Simulation summary

At the BEEF-vdW level, the (010) surface plane of Ba4TeI4 in C2/m, no. 12 (7.3 Å film) shows a calculated energy band gap of 0.00 eV.